First-principles data

VICl (space group C2/m) by DFT-HSE06 => calculated minimum direct band gap 3.74 eV, calculated band gap including spin-orbit coupling 3.73 eV
C4H13GaN2 (space group P-1) by DFT-HSE06 => calculated minimum direct band gap 5.45 eV, calculated band gap including spin-orbit coupling 5.45 eV